First-principles data

Hg<sub>2</sub>Ge<sub>2</sub>Sb<sub>3</sub>As in C2 by PBEsol (remark: without LO-TO splitting) => highest zone-center phonon frequency 233 cm⁻¹
Kr in P6<sub>3</sub>/mmc, at 2 gigapascals by r2SCAN+D3(BJ) (remark: without LO-TO splitting) => highest zone-center phonon frequency 94 cm⁻¹